Nd(ClO4)3 (space group P63/m)
functional: r²SCAN
rms atomic displacement of neodymium per Cartesian direction at 0 K: 0.036 Å
rms atomic displacement of chlorine per Cartesian direction at 0 K: 0.045 Å
rms atomic displacement of oxygen per Cartesian direction at 0 K: 0.071 Å

YbCuAl2 (space group R-3m)
functional: r²SCAN
rms atomic displacement of ytterbium per Cartesian direction at 0 K: 0.035 Å
rms atomic displacement of copper per Cartesian direction at 0 K: 0.049 Å
rms atomic displacement of aluminum per Cartesian direction at 0 K: 0.052 Å

Al$_2$CaS$_4$ (space group Pnma, no. 62)
functional: r²SCAN
rms atomic displacement of calcium per Cartesian direction at 0 K: 0.053 Å
rms atomic displacement of aluminum per Cartesian direction at 0 K: 0.054 Å
rms atomic displacement of sulfur per Cartesian direction at 0 K: 0.052 Å

Cu$_8$BaP$_4$ (space group I4/m, no. 87)
functional: r²SCAN
rms atomic displacement of barium per Cartesian direction at 0 K: 0.042 Å
rms atomic displacement of copper per Cartesian direction at 0 K: 0.049 Å
rms atomic displacement of phosphorus per Cartesian direction at 0 K: 0.049 Å

ZnCo(PO4)(OH) (space group P-1)
functional: r²SCAN+U
rms atomic displacement of zinc per Cartesian direction at 0 K: 0.045 Å
rms atomic displacement of cobalt per Cartesian direction at 0 K: 0.043 Å
rms atomic displacement of hydrogen per Cartesian direction at 0 K: 0.134 Å
rms atomic displacement of phosphorus per Cartesian direction at 0 K: 0.040 Å
rms atomic displacement of oxygen per Cartesian direction at 0 K: 0.059 Å

IrSm$_2$K$_2$O$_7$ (space group R$\bar{3}$c, no. 167)
functional: r²SCAN
rms atomic displacement of potassium per Cartesian direction at 0 K: 0.057 Å
rms atomic displacement of samarium per Cartesian direction at 0 K: 0.033 Å
rms atomic displacement of iridium per Cartesian direction at 0 K: 0.027 Å
rms atomic displacement of oxygen per Cartesian direction at 0 K: 0.060 Å

TlScS2 (space group P63/mmc)
functional: r²SCAN
rms atomic displacement of thallium per Cartesian direction at 0 K: 0.047 Å
rms atomic displacement of scandium per Cartesian direction at 0 K: 0.047 Å
rms atomic displacement of sulfur per Cartesian direction at 0 K: 0.052 Å

In$_2$AgAsSe$_2$ (space group I$\bar{4}$m2, no. 119)
functional: r²SCAN+rVV10
rms atomic displacement of silver per Cartesian direction at 0 K: 0.059 Å
rms atomic displacement of indium per Cartesian direction at 0 K: 0.043 Å
rms atomic displacement of arsenic per Cartesian direction at 0 K: 0.044 Å
rms atomic displacement of selenium per Cartesian direction at 0 K: 0.048 Å

Ce$_2$CN$_4$ (space group P$\bar{3}$m1, no. 164)
functional: r²SCAN
rms atomic displacement of cerium per Cartesian direction at 0 K: 0.031 Å
rms atomic displacement of carbon per Cartesian direction at 0 K: 0.060 Å
rms atomic displacement of nitrogen per Cartesian direction at 0 K: 0.063 Å

V$_4$SiTe$_4$ (space group Pbam, no. 55)
functional: r²SCAN+rVV10
rms atomic displacement of vanadium per Cartesian direction at 0 K: 0.041 Å
rms atomic displacement of silicon per Cartesian direction at 0 K: 0.042 Å
rms atomic displacement of tellurium per Cartesian direction at 0 K: 0.039 Å

Sc$_2$Cu$_2$Ba$_4$O$_9$ (space group Fmmm, no. 69)
functional: r²SCAN
rms atomic displacement of barium per Cartesian direction at 0 K: 0.037 Å
rms atomic displacement of copper per Cartesian direction at 0 K: 0.042 Å
rms atomic displacement of scandium per Cartesian direction at 0 K: 0.041 Å
rms atomic displacement of oxygen per Cartesian direction at 0 K: 0.064 Å

NaYO2 (space group C2/c)
functional: r²SCAN
rms atomic displacement of sodium per Cartesian direction at 0 K: 0.065 Å
rms atomic displacement of yttrium per Cartesian direction at 0 K: 0.034 Å
rms atomic displacement of oxygen per Cartesian direction at 0 K: 0.056 Å

IrFe$_{15}$ (space group Pm$\bar{3}$m, no. 221)
functional: r²SCAN
rms atomic displacement of iron per Cartesian direction at 0 K: 0.039 Å
rms atomic displacement of iridium per Cartesian direction at 0 K: 0.027 Å

Pt$_2$La$_5$O$_{12}$ (space group C2/m, no. 12)
functional: r²SCAN
rms atomic displacement of lanthanum per Cartesian direction at 0 K: 0.032 Å
rms atomic displacement of platinum per Cartesian direction at 0 K: 0.026 Å
rms atomic displacement of oxygen per Cartesian direction at 0 K: 0.056 Å

NaBO$_2$ (space group R$\bar{3}$c, no. 167)
functional: r²SCAN
rms atomic displacement of sodium per Cartesian direction at 0 K: 0.068 Å
rms atomic displacement of boron per Cartesian direction at 0 K: 0.057 Å
rms atomic displacement of oxygen per Cartesian direction at 0 K: 0.064 Å

Na$_2$B$_2$S$_5$ (space group Pnma, no. 62)
functional: r²SCAN
rms atomic displacement of sodium per Cartesian direction at 0 K: 0.087 Å
rms atomic displacement of boron per Cartesian direction at 0 K: 0.068 Å
rms atomic displacement of sulfur per Cartesian direction at 0 K: 0.065 Å

Ba$_2$CO$_3$F$_2$ (space group Pbcn, no. 60)
functional: r²SCAN
rms atomic displacement of barium per Cartesian direction at 0 K: 0.038 Å
rms atomic displacement of carbon per Cartesian direction at 0 K: 0.055 Å
rms atomic displacement of oxygen per Cartesian direction at 0 K: 0.068 Å
rms atomic displacement of fluorine per Cartesian direction at 0 K: 0.067 Å

Fe$_4$Cu$_3$SmO$_{12}$ (space group Im$\bar{3}$, no. 204)
functional: r²SCAN+U
rms atomic displacement of samarium per Cartesian direction at 0 K: 0.033 Å
rms atomic displacement of copper per Cartesian direction at 0 K: 0.036 Å
rms atomic displacement of iron per Cartesian direction at 0 K: 0.038 Å
rms atomic displacement of oxygen per Cartesian direction at 0 K: 0.053 Å

CsCl-type AuCs (space group Pm$\bar{3}$m, no. 221)
functional: r²SCAN
rms atomic displacement of cesium per Cartesian direction at 0 K: 0.052 Å
rms atomic displacement of gold per Cartesian direction at 0 K: 0.052 Å

V$_4$SnS$_8$ (space group F$\bar{4}$3m, no. 216)
functional: r²SCAN
rms atomic displacement of tin per Cartesian direction at 0 K: 0.035 Å
rms atomic displacement of vanadium per Cartesian direction at 0 K: 0.044 Å
rms atomic displacement of sulfur per Cartesian direction at 0 K: 0.049 Å

In$_2$Ca (space group P6$_3$/mmc, no. 194)
functional: r²SCAN
rms atomic displacement of calcium per Cartesian direction at 0 K: 0.055 Å
rms atomic displacement of indium per Cartesian direction at 0 K: 0.041 Å

Cr$_3$CoMg$_2$S$_8$ (space group R$\bar{3}$m, no. 166)
functional: r²SCAN
rms atomic displacement of magnesium per Cartesian direction at 0 K: 0.056 Å
rms atomic displacement of cobalt per Cartesian direction at 0 K: 0.039 Å
rms atomic displacement of chromium per Cartesian direction at 0 K: 0.041 Å
rms atomic displacement of sulfur per Cartesian direction at 0 K: 0.048 Å

AgZn2F5 (space group Cmcm)
functional: r²SCAN
rms atomic displacement of silver per Cartesian direction at 0 K: 0.051 Å
rms atomic displacement of zinc per Cartesian direction at 0 K: 0.044 Å
rms atomic displacement of fluorine per Cartesian direction at 0 K: 0.067 Å

VAl$_4$O$_7$ (space group Cmcm, no. 63)
functional: r²SCAN+U
rms atomic displacement of aluminum per Cartesian direction at 0 K: 0.044 Å
rms atomic displacement of vanadium per Cartesian direction at 0 K: 0.042 Å
rms atomic displacement of oxygen per Cartesian direction at 0 K: 0.055 Å